Simulation summary

According to DFT (r2SCAN), the neutral point defect Bi$_{Sn}$ in LaSnBi$_{2}$ (P4/mmm, #123) (32-atom host supercell, chemical potentials taken from the elemental phases) has a ΔE$_{f}$ of -0.14 eV.